1. As8Te3 [R-3m], at 2 GPa: rev-vdW-DF2 (remark: doubtful: the k-mesh, or the interpolation on it, may be too coarse) DOS within ~0.4 eV of E_F 0.225 states/eV per atom
2. rhombohedral Ag7Zr6F31 [R-3, no. 148]: DFT-HSE06 computed band gap 4.9 eV
3. monoclinic Ag3HfF7 [Cm, no. 8], -1.2% uniaxial strain along [100]: DFT-PBEsol volume 14 Å^3/atom
4. monoclinic C4H7BrINO2 [Cc, no. 9]: DFT-PBEsol volume 14 Å^3/atom
5. trigonal In2NP [P3m1, no. 156], P3m1 order with 12% unlike pairs: vdW-DF3-opt2 (remark: doubtful: it includes the strain energy of another functional's geometry) formation enthalpy 0.0 eV/atom
6. tetragonal SrNiCoSn2 [P4/nmm, no. 129]: CHGNet 0.3.0 (machine-learned potential) volume 21 Å^3/atom
7. Y3Pd2In7 [R-3m]: DFT-PBEsol volume 23 Å^3/atom
8. tetragonal La2Ni3ZnSb4 [P-4m2, no. 115]: WC DOS within ~0.2 eV of E_F 0.404 states/eV per atom
9. cubic VCu3 [Pm-3m, no. 221]: MVS DOS within ~0.2 eV of E_F 0.539 states/eV per atom, average v_F 4.130 10⁵ m/s, spin polarization near the Fermi level -10.65 %, largest atomic spin magnetic moment 2.211 μ_B
10. tetragonal Pb4SnS3Se2 [I4/mmm, no. 139], +2% uniaxial strain along [110]: PET-MAD-S 1.6 (machine-learned potential) volume 28 Å^3/atom
11. triclinic Cd2Mn2SSe3 [P1, no. 1], -1.2% uniaxial strain along [001]: DFT-r2SCAN net magnetic moment μ 0.0 μB per atom
12. trigonal PbMg2SeTe2 [P3m1, no. 156]: SevenNet-0 (machine-learned potential) formation enthalpy -0.8 eV/atom
13. Ta7Co6 [R-3m]: MACE-MPA-0 (machine-learned potential) volume 14 Å^3/atom
14. trigonal LuTiTaO6 [P-31c, no. 163]: DFT-HSE06 computed direct gap E_g,dir 5.080 eV
15. monoclinic CuNCO [P21/m, no. 11], -0.75% biaxial strain in the (001) plane: G0W0+BSE exciton binding energy (lowest direct state) 1.260 eV, energy of the lowest optically active exciton 4.116 eV, n at 589 nm including e–h interaction 1.957
16. orthorhombic MgHg2ZnSe4 [Ama2, no. 40]: DFT-PBEsol (remark: doubtful: the gap is so narrow that the bands may be inverted) electron effective mass m* 0.04 m_e